Within r2SCAN+rVV10, Mo incorporated on the Ti sublattice (Mo(Ti)) in L21 TiCo2Al (site fraction 1/8) is found to have a density of states N(E) averaged over approximately EF ± 0.4 eV of 0.341 states/eV per atom, a spin polarization near the Fermi level of 88.80 %, a net spin magnetic moment per cell of 10 μB and a largest atomic spin magnetic moment of 0.970 μB.

The (100) surface of MgZn2Te3 (space group I-4m2) (6.5 Å film) was studied in HSE06, where its calculated Eg (direct) equals 2.702 eV.

Fe4Al3Si (iron aluminum silicide) (space group P4/mmm) was studied in MS0, where its density of states N(E) averaged over approximately EF ± 0.2 eV equals 0.270 states/eV per atom, its spin polarization near the Fermi level equals -15.34 % and its largest atomic spin magnetic moment equals 0.925 μB.

Sr4Ni2Pt6Si7Ge (space group I-42m) was studied in HSE06, where its ΔHf equals -0.86 eV/atom.

Be substituting for Mg in MgP2 (space group P43212) (1 in 16) was studied in r2SCAN0, where its calculated width of the largest electronic gap close to EF equals 2.866 eV and its calculated E_LUMO − E_HOMO equals 2.866 eV.

Within r2SCAN+SOC, Ca incorporated on the Zr sublattice (Ca(Zr)) (8-fold site) in Mn5Si3-type Zr5Si3 (5% Ca doping) is found to have a density of states N(E) averaged over approximately EF ± 0.4 eV of 0.509 states/eV per atom.

Within PBEsol, CaMg8Rh4 (space group C2/m) is found to have a density of states N(E) averaged over approximately EF ± 0.4 eV of 0.538 states/eV per atom.

Within HSE06, K2PdS2 (potassium palladium sulfide) (space group Immm) is found to have a calculated width of the largest electronic gap close to EF of 2.239 eV and a calculated E_LUMO − E_HOMO of 2.239 eV.

the intermetallic LaNiCuAl2(100) surface (space group P4/nmm) (10.6 Å thick film) was studied in HSE06, where its work function equals 3.67 eV.

MgZnVO4 (space group Imma) was studied in BEEF-vdW (remark: doubtful: it includes the strain energy of another functional's geometry), where its mixing energy relative to Mg2VO4 and Zn2VO4 in the Fd-3m structure equals 0.473 meV per atom.

Sr2NiO4 (strontium nickel oxide) (space group I4/mmm) was studied in r2SCAN, where its net spin moment equals 0.09 μB per atom.

Within rMS-RPBEl, Sc4Ir2CuAgAl8 (space group Cm) (remark: doubtful: it includes the strain energy of another functional's geometry) is found to have a ΔHf of -0.66 eV/atom.

The (001) face of CoNiSi2 (cobalt nickel silicide) (space group P2_1) (13.3 Å thick film) was studied in r2SCAN, where its work function equals 4.83 eV.

A thin (100)-oriented layer of ZrIrSi (zirconium iridium silicide) (ca. 13 Å thick, outermost silicon exchanged for lead) was studied in MS-B86bl, where its work function equals 4.07 eV.

Within HSE06+D3(BJ), Pt5PdTe12 (platinum palladium telluride) (space group C2/m) is found to have a density of states N(E) averaged over approximately EF ± 0.4 eV of 0.296 states/eV per atom.

Within PBEsol, a neutral Ir vacancy defect (Vac(Ir)) in YIrAsO (space group P4/nmm) (32-atom supercell) is found to have a density of states N(E) averaged over approximately EF ± 0.4 eV of 0.308 states/eV per atom.

Within MACE-MPA-0 (machine-learned potential), S incorporated on the O sublattice (S(O)) (site 1 of 4) in La3GaO6 (lanthanum gallium oxide) (space group Cmc2_1) (site fraction 1/24) is found to have a ΔE_sub of 2.95 eV.

the C54 TiGe2(110) surface (8.6 Å thick film) was studied in HSE06, where its density of states N(E) averaged over approximately EF ± 0.2 eV equals 0.350 states/eV per atom.

Within r2SCAN+D3(BJ), As incorporated on the Sb sublattice (As(Sb)) in Ga2AlPSb2 (space group Cm) (site fraction 1/10) is found to have a ΔE_sub of -0.49 eV.

A rubidium-for-potassium substitution in KHO (space group P21/c) (1 in 24) was studied in HSE06 (remark: doubtful: the cells may differ in a second way, such as a distortion that only some of them made, so their differences needn't come from the stated change), where its ΔE_sub equals 0.20 eV.

Ca2CdSb2 (space group Pnma) was studied in HSE03, where its calculated Eg (direct) equals 0.771 eV.

Within SevenNet-0 (machine-learned potential), the (11-20) face of Co2Ni2InSb (cobalt nickel indium antimonide) (space group P-6m2) (4.2 Å thick film) (remark: not the ground state) is found to have a specific surface energy of 0.78 J/m2.

The (010) face of Hg2ZnS3 (mercury zinc sulfide) (space group Cmc2_1) (7.0 Å thick film) was studied in HSE06, where its calculated Eg (direct) equals 2.029 eV.

Within PBEsol, VP4 (space group C2/c) is found to have a density of states N(E) averaged over approximately EF ± 0.4 eV of 0.439 states/eV per atom.

Within r2SCAN+rVV10, the (110) surface of SrFeO2Cl (space group C2/m) (10.8 Å film) (remark: not the ground state; doubtful: it includes the strain energy of another functional's geometry) is found to have a specific surface energy of 0.88 J/m2.

A neutral Au vacancy defect (Vac(Au)) in intermetallic Hf3IrAu2Al3 (space group P31m) (27-atom supercell) was studied in r2SCAN, where its density of states N(E) averaged over approximately EF ± 0.4 eV equals 0.494 states/eV per atom.

Within r2SCAN, CsO2Cl (space group Cmcm) is found to have a calculated Eg (direct) of 3.179 eV.

Within optB88-vdW, intermetallic La2RhSn4 (space group Amm2) (remark: doubtful: it includes the strain energy of another functional's geometry) is found to have a ΔHf of -0.60 eV/atom.

A thin (11-20)-oriented layer of Sc2SnN (scandium tin nitride) (≈10-Å-thick layer with the outermost Sc substituted by Y, indices in the ordered crystal's lattice basis) was studied in WC, where its work function equals 2.11 eV.

Within HSEsol, the (10-11) face of La2CuAl6Si4 (lanthanum copper aluminum silicide) (space group R-3m) (3.6 Å thick film) (remark: doubtful: it includes the strain energy of another functional's geometry) is found to have a specific surface energy of 1.24 J/m2.

Within MVS, RuPS (space group P2_1/c) is found to have a calculated Eg (direct) of 1.242 eV.

the intermetallic FeIr2Rh(100) surface (space group I-4m2) (7.5 Å thick film) was studied in optB88-vdW, where its work function equals 4.99 eV.